Within DFT-r2SCAN, Ag at the (20-21)[1-210] symmetric tilt grain boundary of hcp Ru (Ru substitutional site, 1.3 Å off the boundary plane, 1 solute/0.72 nm²) (remark: this method missed its lab check) is found to have a segregation energy from a substitutional site in bulk Ru (negative if bound) of -0.55 eV.